Calculated properties

At the r2SCAN level, La on the Ca site in CaCo5 (space group P6/mmm, hexagonal) (1 in 6) shows a density of states within about 0.4 eV of the Fermi level of 0.782 states/eV per atom, a spin polarisation near the Fermi level of -69.10 % and a largest spin moment on one atom of 1.929 μB.
According to BEEF-vdW, CrFe2PtPd2 (space group C2/m, monoclinic) has a density of states within about 0.4 eV of the Fermi level of 1.122 states/eV per atom, a spin polarisation near the Fermi level of 7.46 % and a largest spin moment on one atom of 2.847 μB.
At the PBEsol level, Ta on the Sr site in SrYZn2Ga2 (space group C2/m, monoclinic) (1 in 4) shows a density of states within about 0.4 eV of the Fermi level of 0.367 states/eV per atom.
According to HSE06, a neutral missing Sb atom in La6RhSb2 (space group P31m, trigonal) (27-atom cell) has a density of states within about 0.4 eV of the Fermi level of 0.989 states/eV per atom.
According to HSE06+D3(BJ), V2Pt3Se5Te5 (space group P1, triclinic) has a density of states within about 0.4 eV of the Fermi level of 0.230 states/eV per atom, a spin polarisation near the Fermi level of 39.04 % and a largest spin moment on one atom of 1.515 μB.
According to HSE06, Ta4Pt (space group I4/m) has a density of states within about 0.4 eV of the Fermi level of 0.576 states/eV per atom.
At the PBEsol level, a neutral missing W atom (6-fold site) in Nb2WAlC2 (space group P3m1, trigonal) (48-atom cell) shows a density of states within about 0.4 eV of the Fermi level of 0.345 states/eV per atom.
According to r²SCAN+SOC, Sn on the Al site in SrTiPt2Al (space group I-4m2, tetragonal) (1 in 5) has a density of states within about 0.4 eV of the Fermi level of 0.800 states/eV per atom.